Computed values

With r²SCAN, we obtain for YbCuBi (P63/mmc) an abs(C$_Q$) for Bi of 198 MHz and a highest-frequency Bi NQR line of 33.1 MHz.
With r²SCAN, we obtain for LaPtGa$_2$ (No. 63) a PDOS(E$_F$) of lanthanum 5d orbitals per eV per atom of La of 0.81, a PDOS(E$_F$) of lanthanum 4f orbitals per eV per atom of La of 0.12, a PDOS(E$_F$) of platinum 5d orbitals per eV per atom of Pt of 0.29, a PDOS(E$_F$) of gallium 4s orbitals per eV per atom of Ga of 0.038 and a PDOS(E$_F$) of gallium 4p orbitals per eV per atom of Ga of 0.63.
Calculations on VSiO3 (C2/c) with r2SCAN+U yield an avg. Bader vol. (V) of 9.9 Å³, an avg. Bader vol. (Si) of 2.8 Å³ and an avg. Bader vol. (O) of 13.3 Å³.
With r²SCAN, we obtain for Mg$_3$RhPt$_2$In$_3$ (No. 189) a colour parameter L* of 84, a redness (a*) of 3, a b* of 4 and a CIE 1976 a,b chroma of 5.
Calculations on the rubidium potassium zinc hydride RbK₃Zn₂H₈ (P-3m1, No. 164) with r²SCAN yield an in-plane (ab) electron effective mass of 1.1 m_e and a c-axis electron effective mass of 0.88 m_e.
With r²SCAN, we obtain for SrAuZn2In (Imm2) a d$_{NN}$(Au–Zn) of 2.57 angstrom, a d$_{NN}$(Zn–In) of 2.68 angstrom, a distance between nearest zinc atoms of 2.69 angstrom and a d$_{NN}$(Sr–Au) of 3.34 angstrom.
With r²SCAN, we obtain for KNaSi2O5 (P21/c) an elastic stiffness C44 of 21.0 GPa, an elastic stiffness C55 of 36.4 GPa, an elastic stiffness C66 of 30.9 GPa, an elastic stiffness C15 of -2.0 GPa, an elastic stiffness C25 of 7.7 GPa and an elastic stiffness C35 of 0.7 GPa.
With HSE06, we obtain for TlFe(CO$_3$)$_2$ (No. 148) a calculated energy gap of 3.16 eV.
With r2SCAN+rVV10, we obtain for Cs$_3$Rb$_2$TlBr$_6$ (No. 12) an avg. Bader vol. (Cs) of 40.4 Å³, an avg. Bader vol. (Rb) of 29.7 Å³, an avg. Bader vol. (Tl) of 35.1 Å³ and an avg. Bader vol. (Br) of 47.0 Å³.
Calculations on Ba$_2$Ir$_3$SbO$_{12}$ (No. 5) with HSE06 yield a calculated minimum direct band gap of 1.37 eV.
Calculations on Lu2Ru2O7 (Fd-3m) with r²SCAN yield a Weiss constant θ of -402 K.
Calculations on calcium hydroxide bromide (Ca(OH)Br) (No. 186) with r²SCAN yield a volume per atom of 17.3 Å³ per atom.